Task: estimate the transition-state theory on RPBE with r2SCAN+rVV10's prefactor result for a single copper adatom at the B-type step edge, with its triangular microfacet, on magnesium (0001) (remark: the same calculation in r2SCAN+rVV10 missed its lab check on barriers; the adatom is metastable, as it's lower once it enters or rearranges the surface; only a scale, as the barrier is under 3 kT).
Answer: rate constant k(25 °C) per path for terrace hops 5.4e+11 s⁻¹, rate constant k(100 °C) per path for terrace hops 7.1e+11 s⁻¹, rate constant k(250 °C) per path for terrace hops 9.6e+11 s⁻¹ and rate constant k(400 °C) per path for terrace hops 1.1e+12 s⁻¹

Q: What does transition-state theory on PBEsol give for a single Mg adatom at a close-packed step on vicinal Ta(110) (remark: the same calculation in r2SCAN+rVV10 missed its lab check on barriers)?
A: The rate constant k(25 °C) per path for terrace hops is 1.4e+10 s⁻¹ and the rate constant k(100 °C) per path for terrace hops is 3.6e+10 s⁻¹.

Q: What does transition-state theory on PBEsol with r2SCAN+rVV10's prefactor give for a single Rh adatom at a close-packed step of Ag(100) (remark: the same calculation in r2SCAN+rVV10 missed its lab check on barriers; the adatom is metastable, as it's lower once it enters or rearranges the surface)?
A: The rate constant k(25 °C) per path for terrace hops is 1.5e-06 s⁻¹, the rate constant k(100 °C) per path for terrace hops is 0.0073 s⁻¹, the rate constant k(250 °C) per path for terrace hops is 120 s⁻¹ and the rate constant k(400 °C) per path for terrace hops is 27000 s⁻¹.

Task: estimate the transition-state theory on r2SCAN+rVV10 with PBEsol's prefactor result for the Zr monomer at an A step (square microfacet) on Pt(111) (remark: this method missed its lab check on barriers; the adatom is metastable, as it's lower once it enters or rearranges the surface; the slab's magnetism may be an artefact; only a scale, as the barrier is under 3 kT).
Answer: rate constant k(400 °C) per path for terrace hops 2.7e+11 s⁻¹

Task: estimate the transition-state theory on RPBE result for a single Rh adatom at a close-packed step on vicinal Ni(100) (remark: the same calculation in r2SCAN+rVV10 missed its lab check on barriers).
Answer: rate constant k(25 °C) per path for terrace hops 0.012 s⁻¹, rate constant k(100 °C) per path for terrace hops 9.4 s⁻¹, rate constant k(250 °C) per path for terrace hops 19000 s⁻¹ and rate constant k(400 °C) per path for terrace hops 1.2e+06 s⁻¹

Task: estimate the transition-state theory on r2SCAN+rVV10 with PBEsol's prefactor result for the Ti monomer at an A step (square microfacet) on Hf(0001) (remark: this method missed its lab check on barriers; the slab's magnetism may be an artefact).
Answer: rate constant k(25 °C) per path for terrace hops 3.7e+08 s⁻¹, rate constant k(100 °C) per path for terrace hops 2.1e+09 s⁻¹, rate constant k(250 °C) per path for terrace hops 1.4e+10 s⁻¹ and rate constant k(400 °C) per path for terrace hops 4.2e+10 s⁻¹

Q: What does transition-state theory on RPBE with PBEsol's prefactor give for a single Al adatom at an Ti-substituted A-type step of Al(111), with every second edge atom replaced by Ti (remark: the same calculation in r2SCAN+rVV10 missed its lab check on barriers; probably depends on the cell's size; the slab's magnetism may be an artefact; the added element's arrangement is assumed)?
A: The rate constant k(25 °C) per path for terrace hops is 7.9e+07 s⁻¹, the rate constant k(100 °C) per path for terrace hops is 7.8e+08 s⁻¹, the rate constant k(250 °C) per path for terrace hops is 1.1e+10 s⁻¹ and the rate constant k(400 °C) per path for terrace hops is 4.6e+10 s⁻¹.

Task: estimate the transition-state theory on r2SCAN+rVV10 with PBEsol's prefactor result for the Bi monomer at an A step (square microfacet) on Pd(111) (remark: this method missed its lab check on barriers; the slab's magnetism may be an artefact).
Answer: rate constant k(25 °C) per path for terrace hops 2.3e+10 s⁻¹ and rate constant k(100 °C) per path for terrace hops 5.3e+10 s⁻¹

Q: What does transition-state theory on r2SCAN+rVV10 give for the Rh monomer at an A step (square microfacet) on Au(111) (remark: this method missed its lab check on barriers; the adatom is metastable, as it's lower once it enters or rearranges the surface)?
A: The rate constant k(25 °C) per path for terrace hops is 2e+10 s⁻¹ and the rate constant k(100 °C) per path for terrace hops is 5e+10 s⁻¹.

Task: estimate the transition-state theory on r2SCAN+rVV10 with PBEsol's prefactor result for a single Ru adatom at a square-microfaceted A step of Ru(0001) whose edge has Cu in every third site (remark: this method missed its lab check on barriers; the program warned about an electronic state; the slab's magnetism may be an artefact; the added element's arrangement is assumed).
Answer: rate constant k(25 °C) per path for terrace hops 19 s⁻¹

Task: estimate the transition-state theory on RPBE with r2SCAN+rVV10's prefactor result for a single Au adatom at a B step (with a triangular microfacet) of Re(0001) (remark: the same calculation in r2SCAN+rVV10 missed its lab check on barriers).
Answer: rate constant k(25 °C) per path for terrace hops 4.6e+09 s⁻¹, rate constant k(100 °C) per path for terrace hops 1.4e+10 s⁻¹ and rate constant k(250 °C) per path for terrace hops 5.3e+10 s⁻¹